First-principles data

dissociative electron capture by gaseous WO2Cl2 to give WO2Cl⁻ and atomic chlorine by B2GP-PLYP-D3(BJ)//ωB97X-D3(BJ) (remark: not checked against measurements) -> thermochemical threshold energy at 0 K 2.21 eV
H-decorated W_In defect in the near-interface region of a-Al2O3 on bixbyite In2O3(001), in bixbyite In2O3, 6.6 Å from interface 1 by HSE (remark: one site in one model; the passivant doesn't stay bonded at the defect) -> net spin moment (charge state +3) 1 μB, largest Hirshfeld spin of one atom, on W (charge state +3) 0.75 μB
diamond cubic Si (Fd-3m), In on Si's site next to interstitial Si, charge 0, spin 1/2, about Cs symmetry, nucleus: Si with 6 Si at 2.46 to 2.80 Å and 1 In at 2.52 Å, part of the defect and with the most spin by DD-PBE0 on HSE06 geometries (remark: probably depends on the cell's size) -> net spin on the atom (in its Voronoi cell) 0.137 electrons
monoclinic ZrO2 (P21/c), W on Zr's site by DD-RSH-CAM (remark: spin-orbit coupling matters here, and is left out; less sure for a partly filled d or f shell; a charge may not be stable) -> transition level above valence band (-1/-2) 6.16 eV, transition level below conduction band (-1/-2) 0.13 eV